Calculated properties

NbSbZr (I4/mmm, No. 139), (001) slab, 14.9 Å thick layer by DFT (PBEsol) => specific surface energy 1.10 J m-2
Hg2Zn2S3Se (Cm), (010) surface, 8.0 Å film by DFT (r2SCAN) => specific surface energy 0.28 J m-2
FeINaO6 (P312, No. 149), (11-20) slab, 5.0 Å thick layer by HISS (remark: doubtful: it includes the strain energy of another functional's geometry) => specific surface energy 0.79 J m-2
CsH3Na2 (Immm, No. 71), (010) slab, 9.5 Å thick layer by mBEEF (remark: doubtful: it includes the strain energy of another functional's geometry) => specific surface energy 0.20 J m-2
Ni5Pt2 (C2/m, No. 12), (100) slab, 4.0 Å thick layer by MEAM (force field) => specific surface energy 2.39 J m-2
La3Pt2NiZnSn2 (Amm2), (010) surface, 6.5 Å film by r2SCAN+rVV10 => specific surface energy 1.23 J m-2
LaNRh2Si2 (I4/mmm, No. 139), (100) slab, 8.0 Å thick layer by r2SCAN+SOC (remark: doubtful: it includes the strain energy of another functional's geometry) => specific surface energy 1.86 J m-2
ScSe2Y (R3m, No. 160), (11-20) slab, 3.8 Å thick layer by DFT (r2SCAN) => specific surface energy 0.83 J m-2